Calculated properties

Within HSE06+D3(BJ)//r2SCAN+rVV10, a single In adatom on Si(100)-(2×1), with one OH and one H on each dimer, and every OH on the same side of the row (remark: the same calculation in r2SCAN+rVV10 missed its lab check on metal adatoms; may depend on the cell and k-mesh) is found to have an adsorption energy from the free atom (negative if bound) of -1.578 eV. a lone Co adatom on the Ir-alloyed Al(111) surface, with Ir in 25% of top-layer sites was studied in r2SCAN+rVV10 (remark: this method missed its lab check on metal adatoms; a lower site may have been missed; the adatom is metastable, as it's lower once it enters or rearranges the surface; the added element's arrangement is assumed), where its adsorption energy from the free atom (negative if bound) equals -2.911 eV. Within PBEsol, a single tin atom on the (110) face of niobium (remark: the same calculation in r2SCAN+rVV10 missed its lab check on metal adatoms) is found to have an adsorption energy from the free atom (negative if bound) of -4.279 eV. a single In atom adsorbed on monolayer 1T-PtSe₂ was studied in r2SCAN+rVV10 (remark: this method missed its lab check on metal adatoms; may depend on the cell and k-mesh), where its adsorption energy from the free atom (negative if bound) equals -1.818 eV. Within rev-vdW-DF2, a single Pd atom adsorbed on the H-passivated Ge(100)-2×1 surface with one H per dimer atom (remark: the same calculation in r2SCAN+rVV10 missed its lab check on metal adatoms; the adatom is metastable, as it's lower once it enters or rearranges the surface) is found to have an adsorption energy from the free atom (negative if bound) of -3.048 eV. Within rev-vdW-DF2, one Mg adatom on TiN(111) fully covered with NH at the bulk-continuation N sites (remark: the same calculation in r2SCAN+rVV10 missed its lab check on metal adatoms; an idealized termination) is found to have an adsorption energy from the free atom (negative if bound) of -1.365 eV. one Ni adatom on the Cu(100) surface biaxially compressed by 3% was studied in RPBE (remark: the same calculation in r2SCAN+rVV10 missed its lab check on metal adatoms), where its adsorption energy from the free atom (negative if bound) equals -2.954 eV. Within RPBE, a single rhodium atom on the (0001) face of rhenium (remark: the same calculation in r2SCAN+rVV10 missed its lab check on metal adatoms) is found to have an adsorption energy from the free atom (negative if bound) of -4.842 eV. Within RPBE, one adsorbed Mn atom on the bare (100) surface of TaC (remark: the same calculation in r2SCAN+rVV10 missed its lab check on metal adatoms) is found to have an adsorption energy from the free atom (negative if bound) of -1.693 eV. Within r2SCAN+rVV10, a single Ni adatom on Mo(110) under 1.5% of biaxial tension (remark: this method missed its lab check on metal adatoms) is found to have an adsorption energy from the free atom (negative if bound) of -4.489 eV. one Mn adatom on the Ir(111) surface biaxially compressed by 1.5% was studied in r2SCAN+rVV10 (remark: this method missed its lab check on metal adatoms), where its adsorption energy from the free atom (negative if bound) equals -3.898 eV. a single Ti adatom on bare RuAl(110) was studied in rev-vdW-DF2 (remark: the same calculation in r2SCAN+rVV10 missed its lab check on metal adatoms), where its adsorption energy from the free atom (negative if bound) equals -6.086 eV.